When the gas-phase silylation Al(CH3CH(CH3)O)(CH3)2 + Si2H6 → Al(SiH3)(CH3)2 + SiH3OCH(CH3)2 is calculated with transition-state theory with Eckart tunneling on r2SCAN-D4//ωB97X-D3(BJ) (remark: not checked against measurements), the log₁₀[k$_{∞}$(100 °C)/(cm³ molec⁻¹ s⁻¹)] is -21.5, the log₁₀[k$_{∞}$(200 °C)/(cm³ molec⁻¹ s⁻¹)] is -20.3, the log₁₀[k$_{∞}$(300 °C)/(cm³ molec⁻¹ s⁻¹)] is -19.5 and the log₁₀[k$_{∞}$(400 °C)/(cm³ molec⁻¹ s⁻¹)] is -18.9.
We ran transition-state theory with Eckart tunneling on PW6B95-D3(BJ)//ωB97X-D3(BJ) on the gas-phase silylation Pt(CH3)3Cp + SiH4 → Pt(SiH3)(CH3)3 + CpH (remark: not checked against measurements) and found that its log₁₀[k$_{∞}$(100 °C)/(cm³ molec⁻¹ s⁻¹)] is -33.4, its log₁₀[k$_{∞}$(200 °C)/(cm³ molec⁻¹ s⁻¹)] is -29.4, its log₁₀[k$_{∞}$(300 °C)/(cm³ molec⁻¹ s⁻¹)] is -26.7 and its log₁₀[k$_{∞}$(400 °C)/(cm³ molec⁻¹ s⁻¹)] is -24.8.
When the gas-phase formation of Ir(C$_{2}$H$_{5}$)F$_{5}$ and Al(C$_{2}$H$_{5}$)$_{2}$F from IrF$_{6}$ and Al(C$_{2}$H$_{5}$)$_{3}$ via ligand exchange is calculated with transition-state theory with Eckart tunneling on PW6B95-D3(BJ)//ωB97X-D3(BJ) (remark: not checked against measurements; in ωB97M-V at 300 °C it's limited by collisions, so only an upper bound; overstated, as the saddle lies below the reactants; the pair may be trapped as a complex; strong spin-orbit coupling is left out), the log₁₀[k$_{∞}$(100 °C)/(cm³ molec⁻¹ s⁻¹)] is -9.6, the log₁₀[k$_{∞}$(200 °C)/(cm³ molec⁻¹ s⁻¹)] is -9.6, the log₁₀[k$_{∞}$(300 °C)/(cm³ molec⁻¹ s⁻¹)] is -9.5 and the log₁₀[k$_{∞}$(400 °C)/(cm³ molec⁻¹ s⁻¹)] is -9.5.
When the gas-phase reaction MoOCl4 + HOSiH2OSiH2OH → MoO(OSiH2OSiH2OH)Cl3 + HCl (path: proton relay through the neighboring OH; second reactant: a molecular model of a pair of neighbouring silanols; surface modeled: silica) is calculated with transition-state theory with Eckart tunneling on r2SCAN-D4//ωB97X-D3(BJ) (remark: not checked against measurements; the direct proton transfer may be lower), the log₁₀[k$_{∞}$(100 °C)/(cm³ molec⁻¹ s⁻¹)] is -16.9, the log₁₀[k$_{∞}$(200 °C)/(cm³ molec⁻¹ s⁻¹)] is -16.9, the log₁₀[k$_{∞}$(300 °C)/(cm³ molec⁻¹ s⁻¹)] is -16.9 and the log₁₀[k$_{∞}$(400 °C)/(cm³ molec⁻¹ s⁻¹)] is -16.9.
When the homogeneous gas-phase protolytic reaction between MoO$_{2}$Cl$_{2}$ and HCOOH producing MoO$_{2}$(HCOO)Cl and HCl is calculated with transition-state theory with Eckart tunneling on r2SCAN-D4//ωB97X-D3(BJ) (remark: the same calculation in ωB97M-V missed its lab check on rates), the log₁₀[k$_{∞}$(100 °C)/(cm³ molec⁻¹ s⁻¹)] is -17.6, the log₁₀[k$_{∞}$(200 °C)/(cm³ molec⁻¹ s⁻¹)] is -17.0, the log₁₀[k$_{∞}$(300 °C)/(cm³ molec⁻¹ s⁻¹)] is -16.6 and the log₁₀[k$_{∞}$(400 °C)/(cm³ molec⁻¹ s⁻¹)] is -16.2.
When the homogeneous gas-phase protolytic reaction between Al(CH$_{3}$)$_{3}$ and N$_{2}$H$_{4}$ producing Al(NH$_{2}$NH)(CH$_{3}$)$_{2}$ and CH$_{4}$ is calculated with transition-state theory with Eckart tunneling on r2SCAN-D4//ωB97X-D3(BJ) (remark: the same calculation in ωB97M-V missed its lab check on rates), the log₁₀[k$_{∞}$(100 °C)/(cm³ molec⁻¹ s⁻¹)] is -14.0, the log₁₀[k$_{∞}$(200 °C)/(cm³ molec⁻¹ s⁻¹)] is -13.9, the log₁₀[k$_{∞}$(300 °C)/(cm³ molec⁻¹ s⁻¹)] is -13.8 and the log₁₀[k$_{∞}$(400 °C)/(cm³ molec⁻¹ s⁻¹)] is -13.7.
When the gas-phase abstraction Ir(EtCp)(cod) + H → Ir(cyclo[C(CH2CH2)CHCHCHCH])(cod) + H2 (cod: 1,5-cyclooctadiene) is calculated with transition-state theory with Eckart tunneling on r2SCAN-D4//ωB97X-D3(BJ) (remark: not checked against measurements), the log₁₀[k$_{∞}$(100 °C)/(cm³ molec⁻¹ s⁻¹)] is -12.3, the log₁₀[k$_{∞}$(200 °C)/(cm³ molec⁻¹ s⁻¹)] is -12.0, the log₁₀[k$_{∞}$(300 °C)/(cm³ molec⁻¹ s⁻¹)] is -11.8 and the log₁₀[k$_{∞}$(400 °C)/(cm³ molec⁻¹ s⁻¹)] is -11.6.
We ran transition-state theory with Eckart tunneling on PW6B95-D3(BJ)//ωB97X-D3(BJ) on the gas-phase reaction HfCp2Cl2 + cyclo[CH2SiH2CH2SiH2] → Hf(CH2SiH2CH2SiH2Cl)Cp2Cl (second reactant: a molecular model of a carbosilane ring of two Si; surface modeled: a low-k organosilicate) (remark: not checked against measurements; another of the model's groups binds in the highest saddle, which may lie too low) and found that its log₁₀[k$_{∞}$(100 °C)/(cm³ molec⁻¹ s⁻¹)] is -36.8, its log₁₀[k$_{∞}$(200 °C)/(cm³ molec⁻¹ s⁻¹)] is -32.4, its log₁₀[k$_{∞}$(300 °C)/(cm³ molec⁻¹ s⁻¹)] is -29.5 and its log₁₀[k$_{∞}$(400 °C)/(cm³ molec⁻¹ s⁻¹)] is -27.5.
We ran transition-state theory with Eckart tunneling on PW6B95-D3(BJ)//ωB97X-D3(BJ) on the reaction NbCl$_{5}$(g) + SiH$_{2}$Cl$_{2}$(g) → Nb(SiHCl$_{2}$)Cl$_{4}$(g) + HCl(g) (remark: not checked against measurements) and found that its log₁₀[k$_{∞}$(100 °C)/(cm³ molec⁻¹ s⁻¹)] is -30.8, its log₁₀[k$_{∞}$(200 °C)/(cm³ molec⁻¹ s⁻¹)] is -27.4, its log₁₀[k$_{∞}$(300 °C)/(cm³ molec⁻¹ s⁻¹)] is -25.1 and its log₁₀[k$_{∞}$(400 °C)/(cm³ molec⁻¹ s⁻¹)] is -23.5.
When the gas-phase protolysis TiBr4 + HI → TiBr3I + HBr is calculated with transition-state theory with Eckart tunneling on ωB97M-V//ωB97X-D3(BJ) (remark: this method missed its lab check on rates), the log₁₀[k$_{∞}$(100 °C)/(cm³ molec⁻¹ s⁻¹)] is -23.0, the log₁₀[k$_{∞}$(200 °C)/(cm³ molec⁻¹ s⁻¹)] is -20.7, the log₁₀[k$_{∞}$(300 °C)/(cm³ molec⁻¹ s⁻¹)] is -19.1 and the log₁₀[k$_{∞}$(400 °C)/(cm³ molec⁻¹ s⁻¹)] is -18.0.
We ran transition-state theory with Eckart tunneling on r2SCAN-D4//ωB97X-D3(BJ) on the gas-phase protolysis WCl6 + HCOOH → W(HCOO)Cl5 + HCl (remark: the same calculation in ωB97M-V missed its lab check on rates; part of the path wasn't followed, so the barrier may be higher) and found that its log₁₀[k$_{∞}$(100 °C)/(cm³ molec⁻¹ s⁻¹)] is -27.2, its log₁₀[k$_{∞}$(200 °C)/(cm³ molec⁻¹ s⁻¹)] is -24.4, its log₁₀[k$_{∞}$(300 °C)/(cm³ molec⁻¹ s⁻¹)] is -22.6 and its log₁₀[k$_{∞}$(400 °C)/(cm³ molec⁻¹ s⁻¹)] is -21.3.
We ran transition-state theory with Eckart tunneling on PBE0-D3(BJ)//ωB97X-D3(BJ) on the gas-phase reaction between SnCl$_{4}$ and SiCl$_{2}$ yielding the insertion product Sn(SiCl$_{3}$)Cl$_{3}$ (remark: the same calculation in ωB97M-V missed its lab check on rates; overstated, as the saddle lies below the reactants; may be far slower at low pressure) and found that its log₁₀[k$_{∞}$(100 °C)/(cm³ molec⁻¹ s⁻¹)] is -12.1, its log₁₀[k$_{∞}$(200 °C)/(cm³ molec⁻¹ s⁻¹)] is -12.6, its log₁₀[k$_{∞}$(300 °C)/(cm³ molec⁻¹ s⁻¹)] is -13.0 and its log₁₀[k$_{∞}$(400 °C)/(cm³ molec⁻¹ s⁻¹)] is -13.2.
When the gas-phase abstraction GaF3 + SiH3 → GaF2 + SiH3F is calculated with transition-state theory with Eckart tunneling on r2SCAN-D4//ωB97X-D3(BJ) (remark: overstated, as the saddle lies below the reactants), the log₁₀[k$_{∞}$(100 °C)/(cm³ molec⁻¹ s⁻¹)] is -9.4, the log₁₀[k$_{∞}$(200 °C)/(cm³ molec⁻¹ s⁻¹)] is -9.3, the log₁₀[k$_{∞}$(300 °C)/(cm³ molec⁻¹ s⁻¹)] is -9.4 and the log₁₀[k$_{∞}$(400 °C)/(cm³ molec⁻¹ s⁻¹)] is -9.6.
We ran transition-state theory with Eckart tunneling on PW6B95-D3(BJ)//ωB97X-D3(BJ) on the gas-phase reaction HfI4 + cyclo[OSiH2OSiH2] → Hf(OSiH2OSiH2I)I3 (second reactant: a molecular model of a siloxane ring of two Si; surface modeled: silica) (remark: not checked against measurements; overstated, as the saddle lies below the reactants) and found that its log₁₀[k$_{∞}$(100 °C)/(cm³ molec⁻¹ s⁻¹)] is -9.6, its log₁₀[k$_{∞}$(200 °C)/(cm³ molec⁻¹ s⁻¹)] is -9.8, its log₁₀[k$_{∞}$(300 °C)/(cm³ molec⁻¹ s⁻¹)] is -10.2 and its log₁₀[k$_{∞}$(400 °C)/(cm³ molec⁻¹ s⁻¹)] is -10.7.
When the gas-phase reaction CoCp(CO) + B(OH)(OSiH3)2 → CoH(OB(OSiH3)2)Cp(CO) (second reactant: a molecular model of boron's hydroxyl; surface modeled: silica) is calculated with transition-state theory with Eckart tunneling on PW6B95-D3(BJ)//ωB97X-D3(BJ) (remark: not checked against measurements; needs a change of spin, so may be far slower), the log₁₀ k$_{∞}$ at 100 °C (singlet PES, k$_{∞}$ in cm³ molec⁻¹ s⁻¹) is -30.6, the log₁₀ k$_{∞}$ at 200 °C (singlet PES, k$_{∞}$ in cm³ molec⁻¹ s⁻¹) is -27.7, the log₁₀ k$_{∞}$ at 300 °C (singlet PES, k$_{∞}$ in cm³ molec⁻¹ s⁻¹) is -25.7 and the log₁₀ k$_{∞}$ at 400 °C (singlet PES, k$_{∞}$ in cm³ molec⁻¹ s⁻¹) is -24.4.
We ran transition-state theory with Eckart tunneling on PBE0-D3(BJ)//ωB97X-D3(BJ) on the gas-phase reaction Si(OCH3)3(CH2CH2CH3) + SiF(OH)(OSiH3)2 → Si(OCH3)2(CH2CH2CH3)(OSiF(OSiH3)2) + CH3OH (second reactant: a molecular model of a silanol beside a fluoride; surface modeled: silica) (remark: not checked against measurements) and found that its log₁₀[k$_{∞}$(100 °C)/(cm³ molec⁻¹ s⁻¹)] is -26.6, its log₁₀[k$_{∞}$(200 °C)/(cm³ molec⁻¹ s⁻¹)] is -24.9, its log₁₀[k$_{∞}$(300 °C)/(cm³ molec⁻¹ s⁻¹)] is -23.8 and its log₁₀[k$_{∞}$(400 °C)/(cm³ molec⁻¹ s⁻¹)] is -22.9.
When the reaction Ir(acac) + SiH$_{2}$Cl$_{2}$ → Ir(SiH$_{2}$Cl)(acac)Cl in the gas phase (acac: acetylacetonate) is calculated with transition-state theory with Eckart tunneling on PBE0-D3(BJ)//ωB97X-D3(BJ) (remark: the same calculation in ωB97M-V missed its lab check on rates; in ωB97M-V at 300 °C it's limited by collisions, so only an upper bound; overstated, as the saddle lies below the reactants; may be far slower at low pressure), the log₁₀[k$_{∞}$(100 °C)/(cm³ molec⁻¹ s⁻¹)] is -9.6, the log₁₀[k$_{∞}$(200 °C)/(cm³ molec⁻¹ s⁻¹)] is -9.5, the log₁₀[k$_{∞}$(300 °C)/(cm³ molec⁻¹ s⁻¹)] is -9.5 and the log₁₀[k$_{∞}$(400 °C)/(cm³ molec⁻¹ s⁻¹)] is -9.5.
We ran transition-state theory with Eckart tunneling on r2SCAN-D4//ωB97X-D3(BJ) on the gas-phase silylation Al(CH3)2Cl + SiHCl3 → Al(SiCl3)(CH3)Cl + CH4 (remark: not checked against measurements) and found that its log₁₀[k$_{∞}$(100 °C)/(cm³ molec⁻¹ s⁻¹)] is -29.8, its log₁₀[k$_{∞}$(200 °C)/(cm³ molec⁻¹ s⁻¹)] is -26.7, its log₁₀[k$_{∞}$(300 °C)/(cm³ molec⁻¹ s⁻¹)] is -24.7 and its log₁₀[k$_{∞}$(400 °C)/(cm³ molec⁻¹ s⁻¹)] is -23.2.
We ran transition-state theory with Eckart tunneling on PBE0-D3(BJ)//ωB97X-D3(BJ) on the gas-phase reaction CH3CH2SH + Si(OH)(OSiH3)3 → H2O + Si(OSiH3)3(SCH2CH3) (second reactant: a molecular model of a lone silanol; surface modeled: silica) (remark: not checked against measurements) and found that its log₁₀[k$_{∞}$(100 °C)/(cm³ molec⁻¹ s⁻¹)] is -34.8, its log₁₀[k$_{∞}$(200 °C)/(cm³ molec⁻¹ s⁻¹)] is -31.1, its log₁₀[k$_{∞}$(300 °C)/(cm³ molec⁻¹ s⁻¹)] is -28.6 and its log₁₀[k$_{∞}$(400 °C)/(cm³ molec⁻¹ s⁻¹)] is -26.8.
When the gas-phase reaction Ru(EtCp)(dmpd) + Si(OH)(NH2)3 → Ru(OSi(NH2)3)(dmpd) + EtCpH (second reactant: a molecular model of a silanol on nitride; surface modeled: silicon nitride; EtCpH: 1-ethylcyclopentadiene, dmpd: 2,4-dimethylpentadienyl) is calculated with transition-state theory with Eckart tunneling on ωB97M-V//ωB97X-D3(BJ) (remark: not checked against measurements; another of the model's groups binds in the highest saddle, which may lie too low; part of the path wasn't followed, so the barrier may be higher), the log₁₀[k$_{∞}$(100 °C)/(cm³ molec⁻¹ s⁻¹)] is -35.5, the log₁₀[k$_{∞}$(200 °C)/(cm³ molec⁻¹ s⁻¹)] is -31.6, the log₁₀[k$_{∞}$(300 °C)/(cm³ molec⁻¹ s⁻¹)] is -29.1 and the log₁₀[k$_{∞}$(400 °C)/(cm³ molec⁻¹ s⁻¹)] is -27.3.
We ran transition-state theory with Eckart tunneling on r2SCAN-D4//ωB97X-D3(BJ) on the gas-phase abstraction Ir(MeCp)(chd) + CH3 → Ir(cyclo[C(CH2)CHCHCHCH])(chd) + CH4 (chd: 1,3-cyclohexadiene) (remark: not checked against measurements) and found that its log₁₀[k$_{∞}$(100 °C)/(cm³ molec⁻¹ s⁻¹)] is -17.0, its log₁₀[k$_{∞}$(200 °C)/(cm³ molec⁻¹ s⁻¹)] is -16.4, its log₁₀[k$_{∞}$(300 °C)/(cm³ molec⁻¹ s⁻¹)] is -15.9 and its log₁₀[k$_{∞}$(400 °C)/(cm³ molec⁻¹ s⁻¹)] is -15.6.
When the gas-phase formation of NiHCl and SiH$_{3}$SiH$_{2}$Cl from NiCl$_{2}$ and Si$_{2}$H$_{6}$ via ligand exchange is calculated with transition-state theory with Eckart tunneling on PBE0-D3(BJ)//ωB97X-D3(BJ) (remark: not checked against measurements), the log₁₀[k$_{∞}$(100 °C)/(cm³ molec⁻¹ s⁻¹)] is -17.8, the log₁₀[k$_{∞}$(200 °C)/(cm³ molec⁻¹ s⁻¹)] is -16.9, the log₁₀[k$_{∞}$(300 °C)/(cm³ molec⁻¹ s⁻¹)] is -16.3 and the log₁₀[k$_{∞}$(400 °C)/(cm³ molec⁻¹ s⁻¹)] is -15.9.
We ran transition-state theory with Eckart tunneling on ωB97M-V//ωB97X-D3(BJ) on the gas-phase reaction MoCl5 + Si(NH2)4 → Mo(NH2)Cl4 + SiCl(NH2)3 (second reactant: a molecular model of an amino group; surface modeled: silicon nitride) (remark: not checked against measurements; a lower saddle may exist; overstated, as the saddle lies below the reactants) and found that its log₁₀[k$_{∞}$(100 °C)/(cm³ molec⁻¹ s⁻¹)] is -15.8, its log₁₀[k$_{∞}$(200 °C)/(cm³ molec⁻¹ s⁻¹)] is -15.8, its log₁₀[k$_{∞}$(300 °C)/(cm³ molec⁻¹ s⁻¹)] is -15.9 and its log₁₀[k$_{∞}$(400 °C)/(cm³ molec⁻¹ s⁻¹)] is -15.9.
We ran transition-state theory with Eckart tunneling on ωB97M-V//ωB97X-D3(BJ) on the homogeneous gas-phase reaction in which Si(CH$_{3}$)$_{3}$(N(CH$_{3}$)$_{2}$) exchanges a ligand with Si$_{2}$H$_{6}$ to yield SiH(CH$_{3}$)$_{2}$(N(CH$_{3}$)$_{2}$) and CH$_{3}$SiH$_{2}$SiH$_{3}$ (remark: not checked against measurements) and found that its log₁₀[k$_{∞}$(100 °C)/(cm³ molec⁻¹ s⁻¹)] is -54.7, its log₁₀[k$_{∞}$(200 °C)/(cm³ molec⁻¹ s⁻¹)] is -46.5, its log₁₀[k$_{∞}$(300 °C)/(cm³ molec⁻¹ s⁻¹)] is -41.2 and its log₁₀[k$_{∞}$(400 °C)/(cm³ molec⁻¹ s⁻¹)] is -37.4.
When the gas-phase protolysis Mo(N(CH3)2)4 + CH3OH → Mo(N(CH3)2)3(CH3O) + HN(CH3)2 is calculated with transition-state theory with Eckart tunneling on PW6B95-D3(BJ)//ωB97X-D3(BJ) (remark: the same calculation in ωB97M-V missed its lab check on rates), the log₁₀[k$_{∞}$(100 °C)/(cm³ molec⁻¹ s⁻¹)] is -17.0, the log₁₀[k$_{∞}$(200 °C)/(cm³ molec⁻¹ s⁻¹)] is -16.5, the log₁₀[k$_{∞}$(300 °C)/(cm³ molec⁻¹ s⁻¹)] is -16.0 and the log₁₀[k$_{∞}$(400 °C)/(cm³ molec⁻¹ s⁻¹)] is -15.7.
When the homogeneous gas-phase protolytic reaction between SiH$_{2}$Cl$_{2}$ and HN(CH$_{3}$)$_{2}$ producing SiH$_{2}$ClN(CH$_{3}$)$_{2}$ and HCl is calculated with transition-state theory with Eckart tunneling on ωB97M-V//ωB97X-D3(BJ) (remark: this method missed its lab check on rates), the log₁₀[k$_{∞}$(100 °C)/(cm³ molec⁻¹ s⁻¹)] is -15.5, the log₁₀[k$_{∞}$(200 °C)/(cm³ molec⁻¹ s⁻¹)] is -15.3, the log₁₀[k$_{∞}$(300 °C)/(cm³ molec⁻¹ s⁻¹)] is -15.1 and the log₁₀[k$_{∞}$(400 °C)/(cm³ molec⁻¹ s⁻¹)] is -15.0.
We ran transition-state theory with Eckart tunneling on PBE0-D3(BJ)//ωB97X-D3(BJ) on the gas-phase protolysis Ru(C2H5)Cp(CO)2 + HI → Ru(C2H5)I(CO)2 + CpH (remark: the same calculation in ωB97M-V missed its lab check on rates) and found that its log₁₀[k$_{∞}$(100 °C)/(cm³ molec⁻¹ s⁻¹)] is -28.0, its log₁₀[k$_{∞}$(200 °C)/(cm³ molec⁻¹ s⁻¹)] is -25.0, its log₁₀[k$_{∞}$(300 °C)/(cm³ molec⁻¹ s⁻¹)] is -23.1 and its log₁₀[k$_{∞}$(400 °C)/(cm³ molec⁻¹ s⁻¹)] is -21.7.
When the reaction MoO$_{2}$F$_{2}$(g) + SiH$_{4}$(g) → MoO$_{2}$(SiH$_{3}$)F(g) + HF(g) is calculated with transition-state theory with Eckart tunneling on r2SCAN-D4//ωB97X-D3(BJ) (remark: not checked against measurements), the log₁₀[k$_{∞}$(100 °C)/(cm³ molec⁻¹ s⁻¹)] is -34.3, the log₁₀[k$_{∞}$(200 °C)/(cm³ molec⁻¹ s⁻¹)] is -29.7, the log₁₀[k$_{∞}$(300 °C)/(cm³ molec⁻¹ s⁻¹)] is -26.7 and the log₁₀[k$_{∞}$(400 °C)/(cm³ molec⁻¹ s⁻¹)] is -24.5.
When the gas-phase reaction Hf(CH3O)(MeCp)2(CH3) + Si(OH)(NH2)3 → Hf(OSi(NH2)3)(CH3O)(MeCp)(CH3) + MeCpH (second reactant: a molecular model of a silanol on nitride; surface modeled: silicon nitride; MeCpH: 1-methylcyclopentadiene) is calculated with transition-state theory with Eckart tunneling on PBE0-D3(BJ)//ωB97X-D3(BJ) (remark: not checked against measurements), the log₁₀[k$_{∞}$(100 °C)/(cm³ molec⁻¹ s⁻¹)] is -21.8, the log₁₀[k$_{∞}$(200 °C)/(cm³ molec⁻¹ s⁻¹)] is -20.8, the log₁₀[k$_{∞}$(300 °C)/(cm³ molec⁻¹ s⁻¹)] is -20.2 and the log₁₀[k$_{∞}$(400 °C)/(cm³ molec⁻¹ s⁻¹)] is -19.7.
We ran transition-state theory with Eckart tunneling on CCSD(T)//ωB97X-D3(BJ) on the gas-phase oxidative addition Rh(C2H4)Cp + H2O → RhH(C2H4)Cp(OH) (remark: the same calculation in ωB97M-V missed its lab check on rates; may be far slower at low pressure; its basis overbinds saddles with such heavy atoms, so the barrier is probably too low) and found that its log₁₀[k$_{∞}$(100 °C)/(cm³ molec⁻¹ s⁻¹)] is -17.5, its log₁₀[k$_{∞}$(200 °C)/(cm³ molec⁻¹ s⁻¹)] is -16.7, its log₁₀[k$_{∞}$(300 °C)/(cm³ molec⁻¹ s⁻¹)] is -16.1 and its log₁₀[k$_{∞}$(400 °C)/(cm³ molec⁻¹ s⁻¹)] is -15.7.
When the gas-phase reaction Hf(N(CH3)2)4 + Si(NH2)4 → Hf(NHSi(NH2)3)(N(CH3)2)3 + HN(CH3)2 (second reactant: a molecular model of an amino group; surface modeled: silicon nitride) is calculated with transition-state theory with Eckart tunneling on PBE0-D3(BJ)//ωB97X-D3(BJ) (remark: not checked against measurements; another of the model's groups binds in the highest saddle, which may lie too low; overstated, as the saddle lies below the reactants), the log₁₀[k$_{∞}$(100 °C)/(cm³ molec⁻¹ s⁻¹)] is -13.1, the log₁₀[k$_{∞}$(200 °C)/(cm³ molec⁻¹ s⁻¹)] is -13.8, the log₁₀[k$_{∞}$(300 °C)/(cm³ molec⁻¹ s⁻¹)] is -14.2 and the log₁₀[k$_{∞}$(400 °C)/(cm³ molec⁻¹ s⁻¹)] is -14.5.
We ran transition-state theory with Eckart tunneling on r2SCAN-D4//ωB97X-D3(BJ) on ligand exchange between Zn(CH$_{3}$)$_{2}$ and SiH$_{3}$N(CH$_{3}$)$_{2}$ to give Zn(N(CH$_{3}$)$_{2}$)(CH$_{3}$) and SiH$_{3}$CH$_{3}$ in the gas phase (remark: not checked against measurements) and found that its log₁₀[k$_{∞}$(100 °C)/(cm³ molec⁻¹ s⁻¹)] is -25.9, its log₁₀[k$_{∞}$(200 °C)/(cm³ molec⁻¹ s⁻¹)] is -23.6, its log₁₀[k$_{∞}$(300 °C)/(cm³ molec⁻¹ s⁻¹)] is -22.1 and its log₁₀[k$_{∞}$(400 °C)/(cm³ molec⁻¹ s⁻¹)] is -21.0.